{"compound": "amorphous gallium-zinc oxide (5:1 Ga:Zn)", "system": "O atom (bonded to 2 Ga and 1 Zn; 3.76 Å from the defect) at interstitial H (charge +1; as a hydroxyl; nearest metals Ga at 2.4 Å, Ga at 2.5 Å, Ga at 2.7 Å, Ga at 3.1 Å and Ga at 3.4 Å)", "method": "LAK on r²SCAN geometries", "remark": "such values missed their lab check; a learned potential made the glass; includes a lasting rearrangement of the glass", "NQCC C_Q for ¹⁷O [MHz]": 4.93}
{"compound": "free-standing (101) slab of tetragonal (P42/nmc) Hf0.5Zr0.5O2 with 6 cation layers", "system": "indexed on a 3.6 × 3.6 × 5.2 Å cell, Hf and Zr in alternate planes, 1×2 cell, bare, doped with 2 Y for Hf and 1 O vacancy per 90 Å² cell, dopants in the second cation layer at the face with the lower vacuum level before doping", "method": "r²SCAN+rVV10", "remark": "this method missed its lab check", "segregation energy relative to the middle of the film (negative = favorable) [eV per Y]": -0.519}
{"compound": "protonolysis channel of the gas-phase PtF6 + (CH3)3CNH2 reaction leading to Pt((CH3)3CNH)F5 + HF", "method": "ωB97X-D3(BJ)", "remark": "a species has a lower, rearranged form; a species is a high-lying triplet, not what would really form", "change in entropy from reactants to products at 298 K and 1 bar [J/(mol K)]": -2.0, "zero-point energy difference (products minus reactants) [kJ/mol]": -10.9}
{"compound": "β-Si3N4", "space_group": "P63/m", "system": "C on Si's site next to Hf on Si's site, charge +1, spin 1/2, about C1 symmetry, nucleus: N with 3 Si at 1.74 to 1.75 Å, 2.89 Å from the atom with the most spin", "method": "HSE06", "site-projected net spin of p character (PAW sphere) [electrons]": 0.033}
{"compound": "the reaction SiH3CH3* → SiH2CH3* + H* on Si-terminated CoSi2(111) precovered with 5.4 Co per nm²", "system": "1.12 nm² cell", "method": "RPBE//rev-vdW-DF2", "remark": "the saddle has no imaginary mode on a rigid slab", "reverse reaction barrier with respect to separately adsorbed products [eV]": 0.64, "E_TS relative to the gas-phase reactant [eV]": -0.97}
{"compound": "rock salt AlN with Mg on 4.17% of the cation sites and Ge on 4.17% of the cation sites", "system": "stress-free, one quasi-random Al44Mg2Ge2N48 cell", "method": "HSE06 on r²SCAN+rVV10 geometries", "remark": "not checked against measurements", "valence band edge relative to the wurtzite VBM, with levels aligned at the anions [eV]": 0.72, "conduction-band offset relative to the wurtzite phase, aligned at the anions [eV]": 0.03}
{"compound": "adsorbate-free Ta(110)", "system": "Si atom (bonded to 2 N and 2 C) of intact adsorbed SiMe2(NMe2)2, coverage 0.81 per nm²", "method": "RPBE ΔSCF on r²SCAN+rVV10 geometries", "remark": "not checked against measurements; at best metastable, as a reacted form is lower", "core-level Si 2p3/2 binding-energy shift (relative to Si bonded to 2 N and 2 C in gaseous SiMe2(NMe2)2, after adding the adsorbate-free surface's work function) [eV]": 0.86}
{"compound": "diffusion of the pair of substitutional Ti and a vacancy on Al sites along the Σ5 (310)[001] symmetric tilt grain boundary in L12 Al3Sc", "method": "PBEsol", "remark": "not checked against measurements", "migration energy barrier in the [001] direction [eV]": 1.76, "migration energy barrier in the [1-30] direction [eV]": 3.27}
{"compound": "hydroxylated monoclinic HfO2(001), with 7.6 bridging OH per nm²", "system": "reaction O-Zr(NMe2)3* + H2O → O-Zr(NMe2)2(OH)* + HNMe2 (co-reactant's ligand exchange; following O-H* + Zr(NMe2)4 → O-Zr(NMe2)3* + HNMe2; the grafted Zr is bonded to two O and one OH of the surface), 1.06 nm² cell", "method": "HSE06-D3(BJ)//r²SCAN+rVV10", "slab ε_LUMO referenced to the vacuum level (after the step, any evolved gas removed) [eV]": -1.17}
{"compound": "amorphous In-Ga-Zn oxide (In:Ga:Zn = 1:3:6)", "system": "O atom (bonded to 1 Ga and 3 Zn; 3.29 Å from the defect) at interstitial H (charge +1; as a hydroxyl; nearest metals Ga at 2.2 Å, Zn at 2.3 Å, Zn at 2.3 Å, Zn at 2.7 Å and Zn at 2.8 Å)", "method": "LAK on r²SCAN geometries", "remark": "such values missed their lab check; a learned potential made the glass; includes a lasting rearrangement of the glass", "NQCC C_Q for ¹⁷O [MHz]": 5.20}
{"compound": "wet-etch step in which HF and H3O⁺ in water jointly break the Si-Ge bond of the SiGe cluster model SiH3-GeH3", "system": "3 further explicit waters, etchant at 1 mol/L, its parts already together, direct path with no adduct", "method": "PBE0-D3(BJ)/SMD//B3LYP-D4", "remark": "this method missed its lab check; ωB97M-V's barriers for Ge and SiGe are far above those from measured etch rates", "effective activation Gibbs energy at 25 °C (maximum rise above the lowest preceding minimum, reactants included) [kJ/mol]": 121.5, "log10 of the per-bond transition state theory rate in s⁻¹ at 25 °C with 1 M preformed etchant complex": -8.5}
{"compound": "amorphous indium-zinc oxide (1:3 In:Zn)", "system": "O atom (bonded to 1 In and 3 Zn; 2.79 Å from the defect) at interstitial H (charge +1; as a hydroxyl; nearest metals Zn at 2.3 Å, Zn at 2.5 Å, In at 2.6 Å, In at 2.9 Å and Zn at 2.9 Å)", "method": "HSE06 on r²SCAN geometries", "remark": "such values missed their lab check; a learned potential made the glass; includes a lasting rearrangement of the glass", "NQCC C_Q for ¹⁷O [MHz]": 2.31}
{"compound": "rhombohedral Sb2Te3", "system": "Te-site Sn (Sn_Te), on the 6c site with 3 Sb neighbours at a mean 3.00 Å", "method": "HSE06", "remark": "an unsure finite-size correction; a lower state may be missing; spin-orbit coupling matters here, and is left out; may be too deep; a charge may not be stable; this method missed its lab check", "charge-state transition level (0/-) referenced to the VBM [eV]": 0.00, "charge-state transition level (0/-) under the CBM [eV]": 0.47, "charge-state transition level (-/2-) referenced to the VBM [eV]": 0.06}
{"compound": "H/Ge(111) at a coverage of one H on every top-layer Ge atom", "system": "etch step (*Ge)GeH(OH)2 + H2O(g) → *GeH + GeH(OH)3(g) (H2O breaking the last Ge-Ge back bond), 1.25 nm² cell", "method": "transition-state theory on RPBE//r²SCAN+rVV10", "remark": "r2SCAN+rVV10 missed its lab check on barriers", "log base 10 of the number of barrier crossings per second per open site from the gas at 25 °C and 1 Torr": -21.3, "log base 10 of the number of barrier crossings per second per open site from the gas at 250 °C and 1 Torr": -11.1, "log base 10 of the number of barrier crossings per second per open site from the gas at 600 °C and 1 Torr": -5.6}
{"compound": "monoclinic ZrO2", "space_group": "P2_1/c, No. 14", "system": "Zr-site Tc (Tc_Zr), net spin 1 μB at charge -4 and 0 μB at charge -5", "method": "DD-r²SCAN", "remark": "one charge is never the lowest (negative U); such barriers missed their lab check, and real ones can be far lower", "classical activation energy for electron capture at charge -4, from the CC diagram [eV]": 0.00, "Marcus barrier for electron capture in charge state -4 [eV]": 0.00}
{"compound": "gaseous RuHF2", "system": "name: difluorohydridoruthenium", "method": "binary-encounter-Bethe (BEB) theory on G0W0 levels//ωB97X-D3(BJ)", "remark": "not checked against measurements", "maximum total electron-impact ionization cross section [Å²]": 8.13, "electron energy at the ionization cross section maximum [eV]": 98}